First-principles data

When Ni (Fm-3m) (+0.5% biaxial strain in the (110) plane) is calculated with DFT (PBEsol), the orbital moment of the most magnetic element is 0.045 μB, the energy relative to the unstrained cell is 0.638 meV/atom and the mean in-plane stress, positive in tension is 2.108 GPa.

When MnTiF6 (Fm-3m) (-1% biaxial strain in the (111) plane) is calculated with DFT (PBEsol) (remark: doubtful: the differences between the cells may be largely numerical noise or rounding), the orbital moment of the most magnetic element is -0.001 μB.

We ran DFT (r2SCAN) on FePdS2 (P-6m2) (remark: doubtful) and found that its orbital moment of the most magnetic element is 0.037 μB.

When TaRuCoAl (Pmmm) is calculated with BEEF-vdW, the orbital moment of the most magnetic element is 0.056 μB.

We ran DFT-LDA on VMnAl2 (P4/mmm) (+1.5% biaxial strain in the (001) plane) and found that its orbital moment of the most magnetic element is 0.041 μB, its energy relative to the unstrained cell is 2.926 meV/atom and its mean in-plane stress, positive in tension is 2.583 GPa.

We ran DFT (r2SCAN) on FePt2Rh (I-4m2) (remark: doubtful) and found that its orbital moment of the most magnetic element is 0.065 μB.

When Co3Ru (P-6m2) is calculated with DFT (PBEsol), the orbital moment of the most magnetic element is 0.065 μB.

When MnCo (Pm-3m) (uniaxially strained by +1.5% along [001]) is calculated with DFT (PBEsol), the orbital moment of the most magnetic element is 0.013 μB, the energy relative to the unstrained cell is 1.663 meV/atom and the uniaxial stress, positive in tension is 3.228 GPa.

We ran DFT (PBEsol) on Mn2FeSi (P4/mmm) and found that its orbital moment of the most magnetic element is 0.024 μB.

When TiFe2Al (P4/mmm) is calculated with DFT (PBEsol), the orbital moment of the most magnetic element is 0.024 μB.

We ran DFT (PBEsol) on VMnIrNi (Pmmm) (at the lattice parameters of VMnIrRh) (remark: doubtful) and found that its orbital moment of the most magnetic element is 0.015 μB.

When Mn4Co3Ni (P4/mmm) is calculated with DFT-LDA, the orbital moment of the most magnetic element is 0.015 μB, the Poisson's ratio (Hill average) is 0.298, the longitudinal speed of sound in a polycrystal is 6.452 km/s, the transverse speed of sound in a polycrystal is 3.461 km/s and the elastic Debye temperature is 519.9 K.